Simulation summary

With LAK on r2SCAN geometries, we obtain for an O atom (bonded to 1 In, 1 Ga and 2 Zn at 1.94 to 2.28 Å) in a-InGaZnO4 (cooling rate 270 K/ps) (pristine structure from quench run 7) (remark: such values missed their lab check; a learned potential made the glass) a ¹⁷O QCC (C_Q) of 2.36 MHz.